formula	space group	case	method	result
orthorhombic Pd₅Sn intermetallic	Cmmm	-	GGA-PBEsol	formation energy -0.37 eV/atom
MgCd2STe2	Immm	-	DFT-LDA	volume 23.7 Å³/atom
tetragonal SrCa₅Mg₄ intermetallic	P4/mmm	(110)-oriented surface, 11.1 Å film	vdW-DF3-opt1	density of states within about 0.2 eV of the Fermi level 1.131 states/eV per atom
LaRu2Ga2B	P4/mmm	Li substituting for Ga, 1 in 8	HSE	density of states within about 0.4 eV of the Fermi level 0.298 states/eV per atom
rhombohedral AlAs₂B (112̄0) surface	R3m	7.3 Å film	HSE	theoretical smallest direct gap 1.731 eV
orthorhombic scandium molybdenum boride ScMoB₂	Amm2	neutral Mo-site vacancy (VMo), 28-atom cell	r²SCAN	mean outward shift of the defect site's first shell of neighbours 0.021 Å; largest shift of a host atom 0.121 Å
tetragonal strontium rhodium nickel antimonide SrRhNiSb₂	P4/nmm	-	MACE-MPA-0 (machine-learned potential)	formation energy -0.65 eV/atom
Ti6CoNi2Pd3	Cmmm	-	r²SCAN	mean distance from Ni to its 12 nearest neighbours 2.657 Å
kagome metal potassium vanadium antimonide	-	As incorporated on the Sb sublattice (As_Sb) (3-fold site), 1 in 15	PBEsol+DMFT	largest lasting moment of a d shell in the paramagnet 0.317 μB; largest instantaneous moment of a d shell 1.914 μB
cubic YScPt₂ intermetallic	Fm3̄m	(110)-oriented surface, 9.5 Å film	HSEsol	theoretical band gap 0.00 eV
Ta3V3Rh2	R32	(10-10) surface, 6.0 Å film	r2SCAN+SOC	density of states within about 0.2 eV of the Fermi level 1.171 states/eV per atom
orthorhombic Y₂Cu₂Ga intermetallic	Immm	-	r²SCAN	formation energy -0.43 eV/atom
hexagonal YCo₃Cu₂ intermetallic	P6/mmm	neutral Y-site vacancy (VY), 36-atom cell	BEEF-vdW	density of states within about 0.4 eV of the Fermi level 0.904 states/eV per atom; spin polarisation near the Fermi level -57.57 %; net spin moment of the cell 23.63 μB; largest spin moment on one atom 1.501 μB
tetragonal calcium germanide CaGe₃ (100) surface	I4/mmm	7.6 Å film	PET-MAD-S 1.6 (machine-learned potential)	surface energy 0.49 J/m2
SrRuP	P4/nmm	-	GGA-PBEsol	density of states within about 0.4 eV of the Fermi level 0.549 states/eV per atom
tungsten molybdenum telluride WMoTe₄	-	Cr incorporated on the W sublattice (CrW) in a sheet, 1 in 6	r²SCAN	lattice constant a 3.557 Å; lattice constant b 6.162 Å; height between the outermost atoms 3.604 Å; mean distance from the doped site to its 6 nearest neighbours 2.645 Å; change in area per atom -0.293 %